First-principles data

Compound  Symmetry  Case  expt.  Method  Remark  Result
rhombohedral Sn₃Si₇  R3m  (0001) biaxial strain, ε = -0.8%  -  r2SCAN  -  strain energy E_s 1.671 meV/atom; mean in-plane stress σ_∥ (positive = tensile) -1.398 GPa
monoclinic SnSi₄C₂Ge₃  Cm  -2% [001] uniaxial strain  -  MS2  -  density of states within about 0.2 eV of the Fermi energy 0.039 states/eV per atom
monoclinic PbMgB₄C₄  P2/m  -  -  PBE  -  ρ 4.806 g/cm3; mean nearest-neighbour distance 1.783 Å; a-axis lattice constant 4.682 Å; unit-cell parameter b 2.810 Å; lattice constant c 8.488 Å; β (conventional cell) 92.84 degrees
AlF3  Pm-3m  +2% biaxial strain in the (001) plane, other dimensions held  -  WC  -  strain energy E_s 9.433 meV/atom; mean in-plane stress σ_∥ (positive = tensile) 6.097 GPa
K2TaNbO6  P4/mmm  +3% shear strain between [110] and [001]  unstrained KTa0.5Nb0.5O3 (alloy): band gap = 3.6 eV  HSE06@PBE  -  calculated VBM–CBM gap 3.47 eV
tetragonal In₃Ni  P4/mmm  -  -  PBE  -  C33 74.63 GPa; C44 3.25 GPa; intraband plasma frequency ω_p (isotropic average) 6.893 eV; basal-plane Drude plasma energy ħω_p 7.115 eV; unscreened plasma frequency along c 6.427 eV; directionally averaged resistivity–mean free path product 9.912 10⁻¹⁶ Ω m²
orthorhombic Sn₈PdNi  C222  -  -  PBEsol  -  E_form -0.23 eV per atom
trigonal YLaS₃  P3m1  -  -  PET-OMAD-S (machine-learned potential)  -  atomic volume 24.3 Å³/atom
orthorhombic Cu₂SrO₃  Cmmm  at p = 4.5 GPa  -  PBEsol  without LO-TO splitting  top zone-centre optical mode 625 1/cm
InBi₂SbTe₆  -  isolated sheet  -  r2SCAN  -  calculated VBM–CBM gap 0.76 eV
GeSn5N8  F-43m  -  -  SCAN  -  average electron effective mass 0.11 m_e
rhombohedral AlFeBi₂O₆  R3  (0001) in-plane biaxial strain of +1.5%, no out-of-plane cell relaxation  -  MACE-MPA-0 (machine-learned potential)  -  strain energy E_s 5.458 meV/atom; mean in-plane stress σ_∥ (positive = tensile) 4.564 GPa
ZrTiN2  P4/mmm  +1.5% uniaxial strain along [001]  -  PBE  -  density of states within about 0.2 eV of the Fermi energy 0.437 states/eV per atom; mean Fermi velocity ⟨v_F⟩ 7.018 10⁵ m/s; strain energy E_s 3.434 meV/atom; uniaxial stress (tension positive) 6.711 GPa
tetragonal MgKSb  P4/nmm  (001) in-plane biaxial strain of -3%, no out-of-plane cell relaxation  -  HSE06@PBE  -  calculated VBM–CBM gap 2.00 eV
cubic Si₃C₅  P4̄3m  (001) biaxial strain, ε = -2.25%  -  WC  -  calculated smallest direct gap 1.047 eV
monoclinic Ni₅PdPt₃Fe₃  Pm  -  -  EAM (force field)  without LO-TO splitting  top zone-centre optical mode 269 1/cm
SnZrS₄  -  isolated sheet  -  PBE  -  ionization potential (IP) 6.48 eV
B2 AlIr  Pm3̄m  -  -  LDA  -  Poisson's ratio (Hill) 0.326; polycrystalline P-wave velocity 5.359 km s⁻¹; polycrystalline shear wave velocity 2.723 km s⁻¹; θ_D from the mean sound velocity 384.4 K
tetragonal Tl₂BrCl  P4/mmm  -  -  PET-MAD-S 1.6 (machine-learned potential)  -  K_0 22 GPa
tetragonal ZrGeO₄  P4̄m2  -  -  PBEsol  doubtful  hole effective mass m_h* harmonically averaged over directions 1.560 m_e
cubic Pt₂TiZn  Fm3̄m  in the LiTiPt₂ lattice  -  PBE  -  mean nearest-neighbour distance 2.666 Å; average distance from the Zn site to its 8 nearest neighbors 2.666 Å
high quartz (SiO₂)  -  -0.5% [0001] uniaxial strain  -  non-SCC DFTB (tight binding)  -  minimum optical phonon frequency ω_min at the Γ point (imaginary modes negative) -55.34 1/cm
wurtzite HgS  P6₃mc  -  -  PBE  -  minimum optical phonon frequency ω_min at the Γ point (imaginary modes negative) 24.55 1/cm
MgZnSe2  R-3m  -2% uniaxial strain along [0001]  -  PBE  without LO-TO splitting  top zone-centre optical mode 263 1/cm